[r²SCAN] monoclinic Cs2 F4 O2 Re1 (C2/m): b-axis hole mass m_h,b = 9.7 mₑ
[r2SCAN+rVV10] monoclinic K1 Rb3 Te6 U2 (C2/m): b-axis hole mass m_h,b = 0.60 mₑ, effective hole mass along a direction tilted 3° from the c axis = 26 mₑ
[r²SCAN] tetragonal La1 Na1 O8 Te2 (I-4): m* of holes parallel to the (001) plane = 9.9 mₑ, m*_h,∥c = 37 mₑ
[r2SCAN+rVV10] Na2Ag2NpTe4 (C2/m): b-axis hole mass m_h,b = 0.27 mₑ, effective hole mass along a direction tilted 4° from the c axis = 1.9 mₑ, m_h* (4° from a*) = 7.6 mₑ
[r2SCAN+rVV10] cattiite (Mg3(PO4)2·22H2O): m* of holes at 2° from the a-axis = 26 mₑ
[r2SCAN+rVV10] rhombohedral Ho2 I2 Si1 (R-3m): m* of holes parallel to the (001) plane = 0.57 mₑ, m*_h,∥c = 8.8 mₑ
[r2SCAN+rVV10] trigonal Cl6 Pu1 Rb1 Tl1 (P-31c): m* of holes parallel to the (001) plane = 7.2 mₑ, m*_h,∥c = 8.2 mₑ
[r²SCAN] orthorhombic Cu1 Hf1 Na1 S3 (Cmcm): a-axis hole effective mass = 0.31 mₑ, m*_h,∥c = 1.0 mₑ, b-axis hole mass m_h,b = 50 mₑ